First-principles data

Boltzmann equation in r2SCAN predicts that tetragonal GeTe2 (space group I4_1/acd, #142) (temperature: 300) has a mean lattice thermal conductivity at 300 K by the Boltzmann equation in r2SCAN of 0.25 W/(m K), a lattice thermal conductivity in its worst direction at 300 K by the Boltzmann equation in r2SCAN of 0.23 W/(m K), a ratio of the best direction's lattice thermal conductivity to the worst's at 300 K by the Boltzmann equation in r2SCAN of 1.29, a mean width of the phonons, as a share of their frequency, in r2SCAN at 300 K of 2.7 % and a share of the lattice thermal conductivity that is tunnelling between modes in r2SCAN at 300 K of 42 %. Boltzmann equation in r2SCAN+rVV10 gives rhombohedral PbSnGe2Te4 (space group R3m, #160) (temperature: 300) a mean lattice thermal conductivity at 300 K by the Boltzmann equation in r2SCAN of 1.03 W/(m K), a lattice thermal conductivity in its worst direction at 300 K by the Boltzmann equation in r2SCAN of 0.77 W/(m K), a ratio of the best direction's lattice thermal conductivity to the worst's at 300 K by the Boltzmann equation in r2SCAN of 1.51, a mean width of the phonons, as a share of their frequency, at 300 K by the Boltzmann equation in r2SCAN of 3.88 % and a share of the lattice thermal conductivity that is tunnelling between modes at 300 K by the Boltzmann equation in r2SCAN of 22.60 %. Boltzmann equation in r2SCAN predicts that tetragonal Ag2CuTaTe4 (space group P-42m, #111) (temperature: 300) has a mean lattice thermal conductivity at 300 K by the Boltzmann equation in r2SCAN of 2.64 W/(m K), a lattice thermal conductivity in its worst direction at 300 K by the Boltzmann equation in r2SCAN of 2.36 W/(m K), a ratio of the best direction's lattice thermal conductivity to the worst's at 300 K by the Boltzmann equation in r2SCAN of 1.34, a mean width of the phonons, as a share of their frequency, at 300 K by the Boltzmann equation in r2SCAN of 2.42 % and a share of the lattice thermal conductivity that is tunnelling between modes at 300 K by the Boltzmann equation in r2SCAN of 1.49 %. Boltzmann equation in r2SCAN predicts that Sr2HfZrN4 (space group R-3m) (temperature: 300) has a mean lattice thermal conductivity at 300 K by the Boltzmann equation in r2SCAN of 4.87 W/(m K), a lattice thermal conductivity in its worst direction at 300 K by the Boltzmann equation in r2SCAN of 3.81 W/(m K), a ratio of the best direction's lattice thermal conductivity to the worst's at 300 K by the Boltzmann equation in r2SCAN of 1.42, a mean width of the phonons, as a share of their frequency, at 300 K by the Boltzmann equation in r2SCAN of 4.44 % and a share of the lattice thermal conductivity that is tunnelling between modes at 300 K by the Boltzmann equation in r2SCAN of 8.88 %.